r2SCAN predicts that Pt2Ta in Immm, No. 71 has an enthalpy of formation of -0.80 eV/atom.
r2SCAN gives N4TiZr2 in P21/c, No. 14 a crystal density of 5.75 g/cc and a cohesion energy of 6.76 eV/atom.
r2SCAN predicts that AgAs2H2InSr2 in P-4m2, No. 115 has an enthalpy of formation of -0.69 eV/atom.
r²SCAN's bands fitted to HSE06's (with spin-orbit coupling) predicts that MgZn3Te4 in I-42m has an Eg used (HSE06+SOC) of 2.17 eV.
Boltzmann equation in r²SCAN predicts that Al2Ca3Si2Te2 in R-3m, No. 166 (temperature: 300) (remark: without scattering by electrons) has a direction-averaged lattice contribution to the thermal conductivity at 300 K from Boltzmann transport theory at the r2SCAN level of 5.17 W m⁻¹ K⁻¹, a κ_lat along the lowest-conductivity axis (T = 300 K, r²SCAN) of 3.26 W m⁻¹ K⁻¹ and a κph anisotropy (most conductive over least conductive direction) at T = 300 K in r2SCAN of 1.9.
r2SCAN gives Ba3Sc2IrO9 in Immm (remark: without LO-TO splitting) a maximum zone-center phonon frequency (no LO-TO splitting) of 763 cm^-1.
r2SCAN predicts that Zr3W4N12 in P4/nbm has a crystal density of 7.68 g/cc, an energy relative to the most stable decomposition products of 116 meV/atom and a cohesion energy of 6.45 eV/atom.
r²SCAN+rVV10 predicts that ClInSb2Se4 in C2/m, No. 12 has an enthalpy of formation of -0.54 eV/atom.